Simulation summary

At the PET-OMat-S (machine-learned potential) level, LaV2B2 (#139) shows an elastic stiffness c44 of 55.26 GPa, a Hill-averaged Poisson ratio of 0.284, a longitudinal sound velocity vl (polycrystalline) of 4.978 km s⁻¹, an isotropic aggregate VS of 2.733 km s⁻¹ and a θD from the mean sound velocity of 365.4 K.

At the SCAN level, TaNiAgAl (#216) shows a DOS within ~0.2 eV of EF of 0.465 states/eV per atom and a Fermi velocity averaged over the Fermi surface of 4.698 10⁵ m/s.

At the vdW-DF2 level, V2Zr2Se7Te (#6) shows a magnetic moment per atom of 0.19 μB/atom.

At the DFT (LDA) level, As4Te3 (#166) shows a heat of formation of 0.01 eV atom⁻¹.

According to DFT-PBEsol, Fe7Ni2 (P-3m1) (+1.2% biaxial strain in the (0001) plane) has a mean atomic volume of 11.3 A^3/atom.

At the BLYP level, Co4PtPd2Ni3 (#99) shows a magnetic moment per atom of 0.98 μB/atom.

At the DFT-PBEsol level, NbMnRuGa (#216) (-4.5% biaxial strain in the (001) plane) shows a mean atomic volume of 13.3 A^3/atom.

At the PBEsol+D3(BJ) level, PbHg2Te3 (P-3m1) (at 3 GPa) shows a DOS within ~0.2 eV of EF of 0.318 states/eV per atom.

At the DFT-r2SCAN level, Mn2Fe3Co2 (Cm) shows a DOS within ~0.2 eV of EF of 0.544 states/eV per atom, a spin polarisation in the vicinity of the Fermi level of -48.13 % and a maximum site-projected spin moment of 3.516 μ_B.

According to PET-OMat-S (machine-learned potential), InCuSnS3 (#40) has a heat of formation of -0.36 eV atom⁻¹.

According to DFT-r2SCAN, SnSeO5 (#15) (at 1.5 GPa) (remark: doubtful) has a hole effective mass (harmonic mean over directions) of 2.986 m0.

According to DFT-r2SCAN, Ni7Ge2Si2 (P3m1) (at 9 GPa) has a dilatation ΔV/V of -4.257 %.

At the r2SCAN+D3(BJ)+SOC level, Li2LaSbTe3S (#6) shows a hole effective mass (harmonic mean over directions) of 0.324 m0.

According to DFT-HSE06, Cs4Li3AgTi2Te8 (C2) (+2% biaxial strain in the (001) plane, other dimensions held) has a calculated minimum direct band gap of 2.318 eV.

At the MACE-MPA-0 (machine-learned potential) level, Sr2TaO4 (#139) shows a lowest ω_opt(Γ) (< 0 if imaginary) of 73.74 cm-1.

According to DFT (LDA), Cs2TlCl5 (#107) has a heat of formation of -1.73 eV atom⁻¹.

According to AM05, Sr2Te3 (#2) has a mean atomic volume of 36.8 A^3/atom.

According to DFT-PBEsol, Y3TiAl2O9 (#164) has a DOS within ~0.4 eV of EF of 0.325 states/eV per atom, a spin polarisation in the vicinity of the Fermi level of 22.69 % and a maximum site-projected spin moment of 0.265 μ_B.

At the DFT (LDA) level, MnAu9Pt2 (#123) shows a DOS within ~0.4 eV of EF of 0.447 states/eV per atom, a spin polarisation in the vicinity of the Fermi level of -18.01 % and a maximum site-projected spin moment of 3.826 μ_B.

At the DFT-r2SCAN level, MnAu2 (#12) shows a heat of formation of -0.25 eV atom⁻¹.

At the PBEsol+D3(BJ) level, MgSnBr6 (#149) shows a modulus of rigidity (Hill average) of 18.35 GPa, a VRH-averaged elastic modulus E of 47.46 GPa, an elastic stiffness c11 of 61.55 GPa, an elastic stiffness c12 of 26.87 GPa and an elastic stiffness c13 of 26.11 GPa.

At the DFT-r2SCAN level, Ag3HfF7 (#8) (+1.2% uniaxial strain along [100]) shows a calculated electronic band gap of 1.97 eV.

According to DFT-r2SCAN, Cd2Ge3O8 (#12) has an effective mass of electrons of 0.26 m0.

At the DFT-HSE06 level, Mn2Fe3Al4 (#164) (at 8 GPa) (remark: doubtful) shows a magnetic moment per atom of 1.15 μB/atom.